Simulation summary

| compound | system | functional | remark | quadrupole coupling C_Q of ¹⁷O [MHz] | field-gradient asymmetry η |
|---|---|---|---|---|---|
| melt-quenched amorphous InGaZnO4 (quench rate 270 K/ps) | O atom (bonded to 1 In, 1 Ga and 1 Zn at 1.86 to 2.09 Å), pristine structure from quench run 2 | DFT (r2SCAN) | such values missed their lab check; a learned potential made the glass | 5.11 | 0.34 |